DFT results

| Compound | Space group | Method | Remark | Formation enthalpy [eV per atom] |
|---|---|---|---|---|
| ordered W₀.₂₅Mo₀.₇₅Te₂ | Imm2 | r2SCAN+rVV10 | doubtful: it includes the strain energy of another functional's geometry | -0.25 |
| Pb5STe4 | C2/m | MACE-MPA-0 (machine-learned potential) | - | -0.44 |
| VSnS4 | P3m1 | WC | doubtful: it includes the strain energy of another functional's geometry | -0.61 |
| Ti4VN5 | R-3m | rVV10 | doubtful: it includes the strain energy of another functional's geometry | -1.61 |
| Hg₂Pb₃S₅ | C2/m | r2SCAN | - | -0.41 |
| L1₂-ordered AgPt₃ | - | MACE-MPA-0 (machine-learned potential) | - | 0.06 |
| SnRb₂As₂ | Ibam | PBEsol | - | -0.40 |
| W₃TaCN₃ | P3m1 | PET-MAD-S 1.6 (machine-learned potential) | - | -0.41 |
| ordered InGa₀.₅Al₀.₅O₃ | P-6m2 | PBE | - | -1.97 |
| Nb₄Ta₂C₃ | Cm | r2SCAN | - | -0.66 |
| Al₂LuScO₆ | P4/mmm | SevenNet-0 (machine-learned potential) | - | -3.03 |
| AlInGa2O6 | R3 | PBE | - | -2.01 |
| CoCuKF₅ | Imma | PBE+U | - | -2.36 |
| WTaS₂Se₂ | P3m1 | PBE+D3(BJ) | - | -0.86 |
| 2Ha-TaSe₂ | - | PET-MAD-S 1.6 (machine-learned potential) | doubtful: it includes the strain energy of another functional's geometry | -0.92 |
| LiKO | F-43m | PBE | - | -1.04 |